Calculated properties

compound  system  theory  remark  shortest Cu–Cu bond length [angstrom]  maximum Cu–Cu bond length [angstrom]  surface–adsorbate Cu–Si bond length [angstrom]
bare Cu(100)  surface Cu atom (bonded to 8 Cu, and to 2 Si of the adsorbate; 0.1 Å above the adsorbate-free surface's top heavy atom) beside reacted Si2H6 (split into 2 × SiH3 (on Cu)), coverage 0.99 per nm²  r2SCAN+rVV10  other products may be lower  2.49  2.56  2.40